Simulation summary

SrPtIn4 (space group P21/m) / PBEsol / density of states N(E) averaged over approximately EF ± 0.4 eV 0.369 states/eV per atom
Ti3NiGe2Si2 (space group Pm), vanadium dopant on a titanium site (6-fold site), 1 of 12 replaced / PBEsol / density of states N(E) averaged over approximately EF ± 0.4 eV 0.583 states/eV per atom
ZnMoN2 (space group P63/mmc), (11-20) surface, 4.3 Å film / r2SCAN / valence band maximum below the vacuum level 4.36 eV
Mg5STeSe3 (space group Cm) / PBEsol / electron effective mass 0.19 m_0